- Ga2SiS in I-42d: strained cells' levels (r2SCAN, without spin-orbit coupling) deformation potential constant E1 for electrons 2.9 eV
- LiZn2F5 in #63: strained cells' levels (r2SCAN, without spin-orbit coupling) deformation potential constant E1 for electrons 3.3 eV
- Bi2Se3 in #62: strained cells' levels (r2SCAN, without spin-orbit coupling) deformation potential constant E1 for electrons 1.8 eV
- ordered Mg0.75Cd0.25Te in #115: strained cells' levels (r2SCAN, without spin-orbit coupling) deformation potential constant E1 for electrons 3.7 eV
- LiSbTeO6 in R3, temperature: 600, bands: hse06, carriers: electrons, doping: 19: strained cells' levels (r2SCAN, without spin-orbit coupling) deformation potential constant E1 for electrons 6.9 eV
- InSiTe3 in #162: strained cells' levels (r2SCAN, without spin-orbit coupling) deformation potential constant E1 for electrons 1.4 eV
- KNaMg2Si4O10F2 in C2/m: strained cells' levels (r2SCAN, without spin-orbit coupling) deformation potential constant E1 for electrons 5.2 eV
- Tl2Cu2SnTe4 in #42: strained cells' levels (r2SCAN, without spin-orbit coupling) deformation potential constant E1 for electrons 1.3 eV
- CaSnF4 in #123: strained cells' levels (r2SCAN, without spin-orbit coupling) deformation potential constant E1 for electrons 3.4 eV
- monoclinic Ga2S3 in #9: strained cells' levels (r2SCAN, without spin-orbit coupling) deformation potential constant E1 for electrons 4.8 eV
- Rb2MgTe2 in #72: strained cells' levels (r2SCAN, without spin-orbit coupling) deformation potential constant E1 for electrons 2.2 eV
- defect chalcopyrite HgGa2Te4 in #82: strained cells' levels (r2SCAN, without spin-orbit coupling) deformation potential constant E1 for electrons 3.7 eV